Computed values

tetragonal Sn₃Te (110) in P4/mmm, #123, film thickness 6.1 Å by DFT-LDA (remark: doubtful) → DOS within ~0.2 eV of EF 0.590 states/eV per atom
tetragonal Ga₂Ag₂Ca (100) in P4/nmm, #129, film thickness 8.6 Å by WC (remark: doubtful: it includes the strain energy of another functional's geometry) → E_surf 1.03 J m⁻²
tetragonal AgCo₂S₄ in I4₁/amd, #141, Bi_{Ag}, 1-in-4 replacement by BEEF-vdW → substitution energy 0.25 eV
orthorhombic barium trisulfide (BaS₃) in Aea2, #41, (010)-oriented surface, film thickness 8.6 Å by r2SCAN+D4 → ionisation energy 4.92 eV
hexagonal zinc indium sulfide in P3̄m1, #164, Br_{S} (site 1 of 4), 1-in-24 replacement by r2SCAN+D3(BJ) → length of lattice vector a 3.906 Å, lattice constant c 24.81 Å, avg. dopant–NN distance (3 neighbors) 2.840 Å, relative change in mean atomic volume 1.365 %
tetragonal calcium silicon nitride (CaSiN₂) in I4̄2d, #122, Bi_{Si}, 1-in-16 replacement by DFT (PBEsol) → total spin moment per cell 1 μ_B, largest single-site spin moment (m_max) 0.145 μ_B
monoclinic PtHfSe₃Te in Cm, #8, freestanding sheet, 2-layer slab by rVV10 → DOS within ~0.2 eV of EF 0.191 states/eV per atom
cubic InNb₃ in Pm3̄n, #223, Re_{Nb}, 1-in-24 replacement by DFT (r2SCAN) → substitution energy 0.15 eV
rhombohedral Hg₄CdSe₂Te₃ in R3m, #160 by DFT (PBEsol) (remark: without LO-TO splitting) → ω_max(Γ) 167 cm⁻¹
cubic SrFrF₃ in Pm3̄m, #221, neutral v_{Sr}, 35-atom supercell by DFT (r2SCAN) → total spin moment per cell 2 μ_B, largest single-site spin moment (m_max) 0.249 μ_B
tetragonal IrNi₃La₂Ge₄ in P4mm, #99 by v2-sregTM → DOS within ~0.4 eV of EF 0.677 states/eV per atom
tetragonal Ga₅CuTi₄ (110) in P4/m, #83, film thickness 17.5 Å by MS0 → workfunction 3.58 eV
hexagonal Fe₅Ge₃ in P6₃/mcm, #193, Ni_{Fe} (8-fold site), 1-in-20 replacement by r2SCAN+rVV10 (remark: doubtful: it includes the strain energy of another functional's geometry) → substitution energy -0.24 eV
monoclinic antimony sulfobromide (SbSBr) in C2/m, #12, neutral v_{Br}, 36-atom supercell, elemental reference states by SG4 (remark: doubtful: it includes the strain energy of another functional's geometry) → defect formation energy 2.11 eV
beta-lithium iron phosphate, Cu_{Fe}, 1-in-4 replacement by hybrid DFT (HSE06) → substitution energy 2.23 eV
LaPdAs in P63/mmc, (11-20) surface, 4.4 Å film by DFT (PBEsol) → E_vac − E_CBM 3.56 eV
tetragonal CdK₂GeSe₄ (001) in I4̄2m, #121, film thickness 16.9 Å by DFT (r2SCAN) → ionisation energy 5.52 eV
Mn3Sn2, (10-11) film, about 9 Å thick, with Ga for the outermost Sn by DFT (r2SCAN) (remark: doubtful: the result may owe much to the strain of another method's geometry) → net magnetization 1.69 μB per atom
rhombohedral HfScN₂ (112̄0) in R3̄m, #166, film thickness 7.9 Å by DFT (r2SCAN) → average distance from each atom to its closest neighbor 2.150 Å, extent of the slab's atomic coordinates along the surface normal 6.184 Å, shortest interatomic contact 2.111 Å
cubic cesium zirconium chloride (Cs₂ZrCl₆) in Fm3̄m, #225, (110)-oriented surface, film thickness 14.6 Å by hybrid DFT (HSE06) → ionisation energy 8.13 eV
orthorhombic MoNbTa₂Te₈ in Imm2, #44 by r2SCAN+rVV10 → DOS within ~0.4 eV of EF 0.612 states/eV per atom
rhombohedral TaAg₃SSe₃ in R3m, #160, neutral Agᵢ, 32-atom supercell, elemental reference states by PET-MAD-S 1.6 (machine-learned potential) → defect formation energy 0.37 eV
Hf6C3N2O in C2/m by DFT (PBEsol) (remark: without LO-TO splitting) → ω_max(Γ) 665 cm⁻¹
wolframite-type ScTaO4 in P2/c, H substituting for O (next to 2 Sc and 1 Ta), 1 in 16 by r2SCAN+D3(BJ) (remark: doubtful: it includes the strain energy of another functional's geometry) → substitution energy 6.03 eV